{"compound": "two-step (AB) thermal ALD of Ir on single-crystal Ir(211), A = IrF₆, B = H₂O", "system": "doses: 10 Pa for 2 s then 100 Pa for 10 s, with 5 s purges", "method": "a mean-field microkinetic model on RPBE//rev-vdW-DF2 (worse than guessing on published processes)", "remark": "this model missed its lab check; every site acts as a step edge in the model; saturation is unsure, as dense layers rebuild the surface; etching, with solid IrO2 favoured; that may be false, as this functional puts deposition too far uphill; not yet steady", "net Ir growth per cycle (100 °C) [atoms/nm²]": -0.87}